HSE06 predicts that Ag2Al(100) (space group P4/nmm, tetragonal) (7.1 Å film) (remark: doubtful) has a density of states within about 0.2 eV of the Fermi level of 0.331 states/eV per atom. HSE06 predicts that AlB2-type zirconium diboride(10-11) (10.8 Å film) (remark: doubtful: it includes the strain energy of another functional's geometry) has a surface energy of 3.1 J/m2. GAM gives Co2NiGa3 (space group P4/mmm, tetragonal) a density of states within about 0.4 eV of the Fermi level of 0.538 states/eV per atom. r2SCAN gives carbon incorporated on the oxygen sublattice (CO) (site 1 of 2) in trirutile zinc tantalate (8.33% C) a net spin moment of the cell of 2 μB.